Calculated properties

Formula, Symmetry, System, Method, Remark, Result
"Si(110), with one H on each top Si atom", -, "reaction Si-H* + Si2H6 → Si-SiH2(SiH3)* + H2, 1.25 nm² cell", optB88-vdW//r²SCAN+rVV10, r2SCAN+rVV10 missed its lab check on barriers, Ea from the adsorbed state 2.59 eV; energy of the transition state with respect to the separated reactants 2.25 eV
Mn at the Σ7 (111) twist grain boundary in fcc Cu, -, "substituting for Cu, 0.86 solute atoms per nm²", LDA + Landauer transport, the same calculation in r2SCAN missed its lab check on pure metals' clean boundaries; the solute changed the boundary's structure; the functionals differ widely on the added resistance; what a magnetic solute adds depends strongly on the functional; may not be converged, spin-up channel area-specific resistance 0.223 fΩ m²; spin-down channel area-specific resistance 0.301 fΩ m²
amorphous In-Zn oxide (In:Zn = 1:3), -, "O atom (bonded to 1 In and 3 Zn; 3.39 Å from the defect) at an O vacancy holding one H (charge -1; as H on metal; the missing O was bonded to 4 Zn; nearest metals Zn at 1.3 Å, Zn at 1.7 Å, Zn at 1.7 Å, Zn at 2.8 Å and In at 3.3 Å)", r2SCAN meta-GGA, "not checked against measurements; a learned potential made the glass; it may ionize in a larger cell; metals trap two of the electrons, and in HSE06 such forms are almost never as stable as charge +1; includes a lasting rearrangement of the glass; without the cell's charged background, about 0.2 eV higher per unit of positive charge; with the core hole its sign may differ", initial-state O 1s binding energy relative to the average for oxygen in the defect-free film 0.16 eV; initial-state O 1s core-level shift (CLS) from the same atom's binding energy in the pristine structure 0.12 eV
O on Se's site in free-standing monolayer 2H-WSe2, -, -, r²SCAN+rVV10, -, stable charge state at midgap Fermi level 0.00 e
CrB-type VB, Cmcm, "r2SCAN structure, axes c < a < b", GGA-PBEsol, -, ballistic conductance per unit area across the (001) plane 0.630 ×10¹⁵ S/m²; ballistic conductance per unit area across the (100) plane 0.493 ×10¹⁵ S/m²; ballistic conductance per unit area across the (010) plane 0.629 ×10¹⁵ S/m²; ballistic conductance per unit area across the (110) plane 0.513 ×10¹⁵ S/m²; ballistic conductance per unit area across the (101) plane 0.555 ×10¹⁵ S/m²; ballistic conductance per unit area across the (011) plane 0.631 ×10¹⁵ S/m²
aqueous equilibrium [Ce(H2O)9]⁴⁺ + C4H4O6²⁻ ⇌ [Ce(C4H4O6)(H2O)6]²⁺ + 3 H2O, -, "ligand, in any protonation state: L-tartrate", r²SCAN-D4/SMD//B3LYP-D4 with no outer waters, the same calculation in ωB97M-V/SMD missed its lab check; the method's mean absolute error on like measurements is 8.8 log units, log K for binding at 25 °C 25.9
InTi2C MAX phase, -, -, RPBE, not checked against measurements, "ρ₀λ product along a (constant mean free path approximation) 15.1 ×10⁻¹⁶ Ω m²; resistivity–mean free path product for transport along c, constant-λ approximation 80.7 ×10⁻¹⁶ Ω m²; orientation-averaged ρ₀λ figure of merit in the constant-mean-free-path approximation 20.7 ×10⁻¹⁶ Ω m²"
polar orthorhombic (Pca21) Hf0.5Zr0.5O2 with Sc on 12.5% of the cation sites and Ta on 12.5% of the cation sites, -, "stress-free, one quasi-random Hf12Zr12Sc4Ta4O64 cell, uniform polarization reversal through the tetragonal structure", r2SCAN meta-GGA, not checked against measurements, "activation barrier for ferroelectric switching 72.0 meV per formula unit; energy difference between the reversed and initial states at fixed dopant positions -1.2 meV per formula unit; c-axis spontaneous polarization, half the polarization change on switching 52.2 μC/cm2"
palladium adatom on free-standing single-layer 1T-PtSe2, -, -, r²SCAN+rVV10, -, stable charge state at midgap Fermi level 0.00 e
gas-phase insertion TiCpCl3 + SiCl2 → Ti(SiCl3)CpCl2, -, -, transition-state theory with Eckart tunneling on PBE0-D3(BJ)//ωB97X-D3(BJ), "the same calculation in ωB97M-V missed its lab check on rates; overstated, as the saddle lies below the reactants; may be far slower at low pressure", log10 of the bimolecular rate constant in cm³/(molecule·s) at 100 °C (high-pressure limit) -13.1; log10 of the bimolecular rate constant in cm³/(molecule·s) at 200 °C (high-pressure limit) -13.8; log10 of the bimolecular rate constant in cm³/(molecule·s) at 300 °C (high-pressure limit) -14.2; log10 of the bimolecular rate constant in cm³/(molecule·s) at 400 °C (high-pressure limit) -14.5
the aqueous cleavage of the Si-Si bond of SiH2(OH)-SiH2PH2 (a cluster model of phosphorus-doped silicon) by F⁻, -, "3 further explicit waters, etchant at 1 mol/L, associative path", LC-ωPBE-D3(BJ)/SMD//B3LYP-D4, this method missed its lab check; the change with temperature is unreliable, log10 of the per-bond transition state theory rate in s⁻¹ at 80 °C in 1 M etchant 0.8
"polar orthorhombic (Pca21) HfO2 with La on 12.5% of the cation sites, Ti on 6.25% of the cation sites and compensating vacancies on 3.12% of the O sites", -, "stress-free, one quasi-random Hf26La4Ti2O62 cell", HSE06 hybrid DFT, not checked against measurements; the polar phase is strongly distorted, calculated energy gap (counting any defect levels) 4.72 eV
InGaZnO4 in the amorphous phase, -, "O atom (of a hydroxyl; neighbours Ga at 2.11 Å (which has 5 O), Zn at 2.11 Å (6 O), In at 2.19 Å (5 O); H at 0.969 Å; 0.97 Å from the defect) at interstitial H (charge +1; as a hydroxyl; nearest metals Ga at 2.6 Å, In at 2.6 Å, Zn at 2.6 Å, Zn at 2.9 Å and Ga at 3.2 Å)", r²SCAN ΔSCF, "a learned potential made the glass; includes a lasting rearrangement of the glass; without the cell's charged background, about 0.2 eV higher per unit of positive charge", O 1s binding energy relative to the average for oxygen in the defect-free film 1.42 eV
"hydroxylated anatase TiO2(001), with 4.7 terminal OH per nm²", -, "O atom (in Cl2HOTi; bonded to H and Ti, and to Ti of the surface) of the adsorbed product of the step O-TiCl3* + H2O → O-TiCl2(OH)* + HCl (earlier: TiCl4 binds at O-H and loses Cl as HCl), coverage 0.78 per nm²", HSE06 ΔSCF on r²SCAN+rVV10 geometries, "its lab check passed, but had no case like this; the real surface's full reconstruction is left out; the product may have lower forms", "EB(O 1s) (adsorbate-free surface E_vac = 0, calibrated to one experimental line) 537.72 eV; O 1s CLS relative to the substrate component 1.96 eV"
hydrogen at the coherent interface between Ir(111) and Ru(0001), -, "most stable interstitial site, one solute atom per 0.77 nm², matched at 1:1 surface cells, rotated by 0°, Ru strained by 0.5% and 0.5%", r2SCAN meta-GGA, "not checked against measurements; an idealized interface, with no sites tried inside the Ru", segregation energy relative to an interstitial site in bulk Ir (negative = favorable segregation) -0.37 eV
hexagonal Ru, P6_3/mmc, "self-supporting film (orientation (0001), thickness 0.64 nm), 3 atomic layers, with 7.9 F atoms/nm² adsorbed in an ordered layer on the top face", r2SCAN meta-GGA, this method missed its lab check on elements' work functions, average work function of the top and bottom surfaces 5.87 eV
β-Si3N4(0001) with 6.0 NH2 and 6.0 NH per nm², -, "band of the antisymmetric Si-N stretch of NH bonded to two Si (mixed with the bend of NH bonded to two Si; motion of the slab's own bonds; 9 modes per cell), 1.5 nm² cell", GGA-PBEsol, such values missed their lab check in r2SCAN+rVV10, intensity-weighted band centre (harmonic) 938 cm-1
benzotriazole adsorbed on bare Mo(110), -, "coverage 0.89 per nm², intact", vdW-DF2, -, shortest N(adsorbate)-Mo(surface) bond length 2.24 angstrom
Zn-W co-doped wurtzite GaN with 12.5% Zn and 4.17% W on the cation sites, -, "stress-free, one quasi-random Ga40Zn6W2N48 cell", r²SCAN+rVV10, not checked against measurements, electromechanical coupling factor kt² 1.6 %
hexagonal Ni2CaSi, P6_3/mmc, "averaged over orientations, single crystal with fully diffuse surfaces", RPBE + a Boltzmann size-effect model, not checked against measurements; its bulk resistivity comes from a calculation that missed its lab check, "ρ_film (5 nm, 295 K) 39.3 micro-ohm cm; ρ_film (10 nm, 295 K) 29.8 micro-ohm cm; ρ_film (20 nm, 295 K) 24.7 micro-ohm cm; ρ_film (50 nm, 295 K) 21.8 micro-ohm cm"
sulfur–strontium neutral-atom pair in isolation, -, "lowest electronic state found, head-on collision, by centre-of-mass energy", scalar-relativistic LDA, not checked against measurements, closest-approach distance at 1 eV 1.806 angstrom; closest-approach distance at 3 eV 1.736 angstrom; closest-approach distance at 10 eV 1.574 angstrom; closest-approach distance at 30 eV 1.325 angstrom; closest-approach distance at 100 eV 1.043 angstrom; closest-approach distance at 300 eV 0.777 angstrom
the gas-phase reaction MoO2Br2 → MoO2Br + Br, -, -, CCSD(T)//PBE0-D3(BJ), not checked against measurements, molar enthalpy of reaction at 298 K 346.5 kJ/mol
gas-phase reaction [Ti(NH2)4]2 → 2 Ti(NH2)4, -, -, ωB97M(2)//PBE0-D3(BJ), not checked against measurements, Δ_dissH(298 K) 118.5 kJ/mol
Si–Si bond cleavage in the silicon cluster model Si(SiH3)(OH)2-SiH3 by HF2⁻ in the presence of NH4⁺ in aqueous solution, -, "3 further explicit waters, etchant at 1 mol/L, its parts already together, associative path", ωB97M-V/C-PCM//B3LYP-D4, this method missed its lab check, "G_rel of the reactant complex (RC) at 25 °C, with the infinitely separated reactants set to zero 10.4 kJ/mol; relative Gibbs energy of TS1 (Si-F formation, 25 °C, separated reactants taken as zero) 51.1 kJ/mol; G_rel of the intermediate (adduct, 25 °C, separated reactants as reference) 34.6 kJ/mol; free energy of the second transition state (Si–Si bond breaking with hydrogen transfer) with respect to the isolated reactants at 25 °C 53.1 kJ/mol; free energy of the product complex with respect to the isolated reactants at 25 °C -109.4 kJ/mol"